Computed values

formula, system, functional, remark, isotropic hyperfine interaction with the oxygen-17 nucleus [MHz], uniaxial hyperfine constant b of the oxygen-17 nucleus (A∥ = a + 2b) [MHz]
monoclinic O2Zr, "F_O–Cl_O pair, charge +1, spin 1/2, on the O site with 3 Zr at a mean 2.09 Å and the O site with 3 Zr at a mean 2.09 Å, about C1 symmetry, nucleus: O with 4 Zr at 2.11 to 2.29 Å, 2.11 Å from the atom with the most spin", r2SCAN on HSE06 geometries, in a test radical the isotropic part was over 25% off the all-electron value, -3.28, -7.29
θ-Al2O3, "Si_Al–Si_Al pair, charge -1, spin 1/2, on the Al site with 4 O at a mean 1.77 Å and the Al site with 6 O at a mean 1.93 Å, about Cs symmetry, nucleus: O with 4 Al at 1.82 to 2.00 Å, 3.71 Å from the atom with the most spin, mean of 2 alike", r2SCAN on HSE06 geometries, this charge is never the stable one; in a test radical the isotropic part was over 25% off the all-electron value, -33.8, -3.59